Simulation summary

- cubic Y<sub>2</sub>O<sub>3</sub> [No. 206], Ca substituting for Y paired with F substituting for O, charge 0, on the Y site with 6 O at 2.28 Å, atom: F with 3 Y at 2.33 to 2.46 Å, 1 Ca at 2.43 Å and 4 O at 2.86 to 2.99 Å, part of the defect: r2SCAN ΔSCF (remark: such values missed their lab check, which had only other elements) core-level F 1s binding-energy shift (relative to F on O's site at charge +1) -0.46 eV, initial-state part of the F 1s shift (relative to F on O's site at charge +1) -0.50 eV, final-state (screening) part of the F 1s shift (relative to F on O's site at charge +1) 0.04 eV